[r²SCAN+rVV10] hydroxylated wurtzite ZnO(0001), with 5.6 bridging OH per nm², Cl atom (bonded to Zn of the surface; accepting an H bond from O) of reacted SiCl4 (split into Cl3Si (on O) and Cl (on Zn)), coverage 0.92 per nm² (remark: the slab has an unscreened polarization field; other products may be lower): Cl–Zn bond length to the surface = 2.27 Å, r(H···A) as hydrogen-bond acceptor from O–H = 2.32 Å, Δz above the uppermost heavy atom of the adsorbate-free surface = 0.9 Å